Calculated properties

Within PBE, the MgBeO₂ (112̄0) surface (space group No. 156) (film 7.5 angstroms in thickness) (remark: doubtful: it includes the strain energy of another functional's geometry) is found to have a surface energy σ of 0.59 J/m2. the NbZrN₂ (112̄0) surface (space group No. 187) (film 6.1 angstroms in thickness) was studied in r2SCAN (remark: doubtful: it includes the strain energy of another functional's geometry), where its surface energy σ equals 2.48 J/m2.